| Compound | Space group | Functional | Result |
|---|---|---|---|
| LaCu2Si | P63/mmc | r²SCAN | width of hyperbolic range 0.00 eV; mean interband ε2 from 800 to 2500 nm 26 |
| C7H4Ag2O6S | C2/c | HSE | computed least direct gap 3.99 eV; computed band gap with spin-orbit coupling 3.94 eV |
| Co2InSnO6 | R3 | r2SCAN+U | computed least direct gap slope with log volume -2.20 eV; log moment slope with log volume 0.98; hydrostatic bulk modulus 177 GPa |
| GdPd2Ge2 | I4/mmm | r²SCAN | electrons per atom (filled shells, Gd 5d) 2.0; band centre from the Fermi level (filled shells, Gd 5d) -2.52 eV; electrons per atom (filled shells, Gd 4f) 7.0; band centre from the Fermi level (filled shells, Gd 4f) -5.69 eV; electrons per atom (filled shells, Pd 4d) 9.3; band centre from the Fermi level (filled shells, Pd 4d) -3.54 eV |
| NiPdZnAl | P4mm | r²SCAN | resistivity times mean free path along worst axis 8.55 ×10⁻¹⁶ Ω m² |
| HfNiRhAl | F-43m | r²SCAN | permittivity at 633 nm (ε1) 3.2; permittivity at 633 nm (ε2) 11 |
| Tl3WF7 | R3m | r2SCAN+U | electron density of states mass 0.55 m_e; effective density of conduction states at 300 K 1e+19 per cm³; distance to the next conduction band of its spin 1.96 eV; distance to the conduction bottom of the other spin 0.08 eV; hole mass 1.8 m_e; hole density of states mass 1.8 m_e |
| Sr3Ge3Si | C2/m | r²SCAN | mean interband ε2 from 800 to 2500 nm 18 |
| TiV4Mo5 | P4/mmm | r²SCAN | elastic constant (C11) 348 GPa; elastic constant (C12) 165 GPa; elastic constant (C13) 157 GPa; elastic constant (C33) 339 GPa; elastic constant (C44) 25.4 GPa; elastic constant (C66) 23.6 GPa |
| Ba2NiPdO5 | Cmc21 | r2SCAN+U | mean Bader basin volume (Ba) 22.4 Å³; mean Bader basin volume (Ni) 10.8 Å³; mean Bader basin volume (Pd) 12.6 Å³; mean Bader basin volume (O) 13.5 Å³ |
| Al2VO(BO3)2 | R32 | r2SCAN+U | largest spin moment within a sphere 2.33 μB |
| Tm4Os7Ge6 | Im-3m | r²SCAN | wavelength (dip in reflectance) 420 nm; reflectance (dip in reflectance) 40 % |
| Sn2As2Te5 | P-3m1 | r2SCAN+rVV10 shifted to the HSE06 gap | refractive index at 589 nm (across c) 4.22; refractive index at 589 nm (along c) 4.51 |
| Au2BiSb | Pmmn | r2SCAN+rVV10 | states at Fermi level with spin-orbit coupling 0.40 per eV per atom |
| Mg2RhAu5 | Pbam | r²SCAN | interband ε2 (0.5 eV) 37; interband ε2 (0.75 eV) 71; interband ε2 (1 eV) 72; interband ε2 (1.25 eV) 42; interband ε2 (1.5 eV) 28; interband ε2 (2 eV) 22 |
| PaFe3B | Pm-3m | r²SCAN | field gradient Vzz (Pa) 0.00 ×10²¹ V/m²; field gradient Vzz (Fe) -4.77 ×10²¹ V/m²; field gradient's asymmetry (Fe) 0.00; field gradient Vzz (B) 0.00 ×10²¹ V/m² |
| FeSb3(PO4)6 | R3 | r2SCAN+U | mean Bader charge (Fe) 2.13 e; mean Bader charge (Sb) 3.29 e; mean Bader charge (P) 3.91 e; mean Bader charge (O) -1.48 e |
| KLi6PtO6 | R-3m | HSE | computed band gap 0.0 eV |
| C11H16Cu3N6OS3 | P-1 | r2SCAN+rVV10 | hole mass (along c) 0.97 m_e |
| Sr4PbO6 | R-3c | r²SCAN | formation energy -2.5 eV/atom |
| CaMgMnF6 | P-31c | HSE | computed least direct gap 6.07 eV |
| KNiCl3 | P63cm | r2SCAN+U | nearest neighbours (Ni–Cl) 2.40 Å; nearest neighbours (K–Cl) 3.19 Å |
| Cs2Y2Bi2S | I4/mmm | r2SCAN+rVV10 | resistivity times mean free path along worst axis 194 ×10⁻¹⁶ Ω m² |
| CaHfRh2 | P4/mmm | r²SCAN | mean Bader basin volume (Ca) 13.1 Å³; mean Bader basin volume (Hf) 12.9 Å³; mean Bader basin volume (Rh) 24.1 Å³ |
| LaNiZr2N4 | Cmcm | r²SCAN | electrons per atom (filled shells, La 5d) 1.5; band centre from the Fermi level (filled shells, La 5d) -3.43 eV; electrons per atom (filled shells, La 4f) 0.3; band centre from the Fermi level (filled shells, La 4f) -2.22 eV; electrons per atom (filled shells, Ni 3d) 8.5; band centre from the Fermi level (filled shells, Ni 3d) -2.36 eV |
| TmFe5P3 | Pnma | r²SCAN | states at the Fermi level per eV per atom of its element (Tm 5d) 0.27; states at the Fermi level per eV per atom of its element (Fe 3d) 0.63; states at the Fermi level per eV per atom of its element (P 3p) 0.14 |
| SrSbS3 | C2/m | r2SCAN+rVV10 | mean Bader basin volume (Sr) 21.0 Å³; mean Bader basin volume (Sb) 21.6 Å³; mean Bader basin volume (S) 30.5 Å³ |
| FrICl2 | R-3m | r2SCAN+rVV10 | electron effective mass 1.00 m_e |
| Hf6TiIn | P4/mmm | r²SCAN | states at the Fermi level 1.19 per eV per atom |
| C9H6S2 | P-1 | r2SCAN+rVV10 | hole mass (at 16° from [01−1]) 1.7 m_e; hole mass (at 16° from [110]) 5.0 m_e; hole mass (at 21° from the normal to the bc plane) 10 m_e |
| double perovskite Sr2YTaO6 | - | r²SCAN | elastic constant (C44) 82.4 GPa; elastic constant (C55) 74.3 GPa; elastic constant (C66) 89.3 GPa; elastic constant (C15) -1.5 GPa; elastic constant (C25) 6.3 GPa; elastic constant (C35) -7.4 GPa |
| Y8Te4Se3S | R-3m | r2SCAN+rVV10 | bulk modulus 76 GPa |